Calculated properties

AgHf2S4 (Fd-3m)
functional: r2SCAN
states at Fermi level with spin-orbit coupling: 0.46 per eV per atom

Rb2Au3Tl (Pmma)
functional: r2SCAN
states at Fermi level with spin-orbit coupling: 0.10 per eV per atom

La6BiS4 (Cmcm)
functional: r2SCAN+rVV10
states at Fermi level with spin-orbit coupling: 0.67 per eV per atom

LaPtAuCd2 (I4mm)
functional: r2SCAN
states at Fermi level with spin-orbit coupling: 0.52 per eV per atom

Y2Sb2O (C2/m)
functional: r2SCAN+rVV10
states at Fermi level with spin-orbit coupling: 0.18 per eV per atom

Mg8Au2In3 (Cmmm)
functional: r2SCAN
states at Fermi level with spin-orbit coupling: 0.36 per eV per atom

Rh4Ir4Pt (I4/mmm)
functional: r2SCAN
states at Fermi level with spin-orbit coupling: 1.16 per eV per atom
cohesive energy with spin-orbit coupling: 5.76 eV/atom

Mg6AuGa (I4/mmm)
functional: r2SCAN
states at Fermi level with spin-orbit coupling: 0.34 per eV per atom

Y5Cu2Sn (I4/mcm)
functional: r2SCAN
states at Fermi level with spin-orbit coupling: 0.90 per eV per atom

Zr6AlSb2 (P-62m)
functional: r2SCAN
states at Fermi level with spin-orbit coupling: 0.30 per eV per atom

Pu3Br3F5 (P-62m)
functional: r2SCAN+rVV10
states at Fermi level with spin-orbit coupling: 0.84 per eV per atom

WNi2Si3 (Pmc2_1)
functional: r2SCAN
states at Fermi level with spin-orbit coupling: 0.21 per eV per atom
cohesive energy with spin-orbit coupling: 5.48 eV/atom

C14 Laves phase ThTc2
functional: r2SCAN
states at Fermi level with spin-orbit coupling: 0.73 per eV per atom

PuNi3-type YIr3
functional: r2SCAN
states at Fermi level with spin-orbit coupling: 0.88 per eV per atom
cohesive energy with spin-orbit coupling: 6.46 eV/atom

Ta2FeNi9 (P4/mmm)
functional: r2SCAN
states at Fermi level with spin-orbit coupling: 0.72 per eV per atom
cohesive energy with spin-orbit coupling: 5.26 eV/atom

PdPtCu2 (Cmmm)
functional: r2SCAN
states at Fermi level with spin-orbit coupling: 0.66 per eV per atom

Hf3Co8In (P3m1)
functional: r2SCAN
states at Fermi level with spin-orbit coupling: 0.95 per eV per atom

Mg2InBi2 (P4/mbm)
functional: r2SCAN+rVV10
states at Fermi level with spin-orbit coupling: 0.38 per eV per atom

Pd15Cu4Au (P4/mmm)
functional: r2SCAN
states at Fermi level with spin-orbit coupling: 1.10 per eV per atom

WPt12Al3 (P4/mmm)
functional: r2SCAN
states at Fermi level with spin-orbit coupling: 0.47 per eV per atom
cohesive energy with spin-orbit coupling: 5.59 eV/atom

Ce4PaP5 (I4/m)
functional: r2SCAN
states at Fermi level with spin-orbit coupling: 0.81 per eV per atom

Ba2AgSn3 (Fmmm)
functional: r2SCAN
states at Fermi level with spin-orbit coupling: 0.23 per eV per atom

Tl2AgCuSe4 (I-4)
functional: r2SCAN+rVV10
states at Fermi level with spin-orbit coupling: 0.00 per eV per atom

Cs2YPaSe4 (P2/m)
functional: r2SCAN+rVV10
states at Fermi level with spin-orbit coupling: 0.41 per eV per atom